{"compound": "K4Nb2O7", "space_group": "C2/m, No. 12", "method": "r2SCAN", "calculated band gap Eg [eV]": 4.6}
{"compound": "CdC2O2N2H6I2", "space_group": "P-1, No. 2", "method": "r²SCAN+rVV10", "pressure coefficient of the band gap dE_g/dP [meV/GPa]": -17.8, "calculated bandgap volume deformation potential αV [eV]": 0.26, "calculated dE_g^dir/d ln V [eV]": -1.57, "bulk modulus of elasticity [GPa]": 14.4}
{"compound": "KSi2N3", "space_group": "Cmc2_1, No. 36", "method": "r2SCAN", "pressure coefficient of the band gap dE_g/dP [meV/GPa]": 3.8, "calculated bandgap volume deformation potential αV [eV]": -0.76, "bulk modulus of elasticity [GPa]": 199}
{"compound": "Cr2MnSnN", "space_group": "P4/mmm, No. 123", "method": "r2SCAN", "calculated electronic band gap Eg with SOC included [eV]": 0.00}
{"compound": "Nb5C2", "space_group": "C2/c, No. 15", "method": "r2SCAN", "resistivity–mean free path product along the worst axis [×10⁻¹⁶ Ω m²]": 25.2}
{"compound": "CrUMoO6", "space_group": "P-31c, No. 163", "method": "r²SCAN+U shifted to the HSE06 gap", "calculated E_onset − Eg [eV]": 0.17, "lowest photon energy with direct absorption coefficient α_dir ≥ 10 μm⁻¹ [eV]": 2.23, "α_dir(589 nm) [per μm]": 1.4, "ideal solar cell efficiency η (thickness L = 0.5 μm, direct absorption) [%]": 22.1}
{"compound": "La3BiTe6", "space_group": "Cmc21", "method": "r²SCAN shifted to the HSE06 gap with spin–orbit coupling", "na(589 nm)": 3.59, "index of refraction along b at a wavelength of 589 nm": 3.54, "nc(589 nm)": 3.50}
{"compound": "Tl2SeS2", "space_group": "Cmc2_1, No. 36", "method": "r²SCAN+rVV10", "calculated minimum vertical gap between the valence and conduction bands [eV]": 0.95, "calculated electronic band gap Eg with SOC included [eV]": 0.69}
{"compound": "Y8P3NTe4", "space_group": "R-3m, No. 166", "method": "r2SCAN", "Y–N nearest-neighbor distance [Å]": 2.60, "Y–P nearest-neighbor distance [Å]": 2.76, "Y–Te nearest-neighbor distance [Å]": 3.09}
{"compound": "Gd3Rh2Ag", "space_group": "P4/mmm", "method": "r2SCAN", "CIELAB lightness L*": 73, "CIE 1976 a* coordinate": 4, "b* value": 4, "CIELAB chroma C*": 6}
{"compound": "Ti3V2As3", "space_group": "P6_3/mcm, No. 193", "method": "r2SCAN", "calculated band gap Eg [eV]": 0.0}
{"compound": "K3NpPu2O9", "space_group": "P-3m1, No. 164", "method": "r2SCAN", "Np–O nearest-neighbor distance [Å]": 2.07, "Pu–O nearest-neighbor distance [Å]": 2.14, "K–O nearest-neighbor distance [Å]": 3.02}